trigonal Sc2AlN3 (space group P-3m1), neutral antisite Al on the Sc sublattice (Al_Sc), 24-atom supercell, elemental reference states; SevenNet-l3i5 (machine-learned potential); E_f: 2.0 eV
monoclinic AgBiO2 (space group C2/m), (010) surface plane, slab thickness = 3.5 Å; DFT (LDA); EA: 3.3 eV